Simulation summary

Crystal, Symmetry, System, Theory, Remark, Result
pyrite-type rhodium(IV) oxide, -, "(110) surface, 10.2 Å film", r²SCAN, -, density of states within about 0.2 eV of the Fermi level 0.725 states/eV per atom
2H-niobium(IV) telluride, P63/mmc, "two-dimensional structure, 3 layers", rev-vdW-DF2, -, density of states within about 0.2 eV of the Fermi level 1.011 states/eV per atom
hexagonal GaMnTiC, P-6m2, "neutral titanium vacancy defect (v_{Ti}), 32-atom cell", HSE12, -, density of states within about 0.4 eV of the Fermi level 0.309 states/eV per atom; spin polarisation near the Fermi level 17.62 %; net spin moment of the cell 22.48 μB; largest spin moment on one atom 3.271 μB
monoclinic ZrAg2Sr2Se4S, Cm, -, PBEsol, -, volume 24.0 Å³ per atom
monoclinic AlGa4InAs6, Pm, "neutral gallium-on-aluminum antisite (Ga_{Al}), 48-atom cell, from the pure elements", PBEsol, -, formation energy 0.23 eV
triclinic PdTi2S6, P-1, "two-dimensional structure, 1 layer", r2SCAN+D3(BJ), -, calculated band gap 0.47 eV
cubic Al2Y6O, Fm-3m, -, LDA, doubtful: it includes the strain energy of another functional's geometry, formation energy -0.91 eV per atom
tetragonal Pd3Sc2Mg, P4/mmm, -, r2SCAN+rVV10, -, density of states within about 0.2 eV of the Fermi level 0.501 states/eV per atom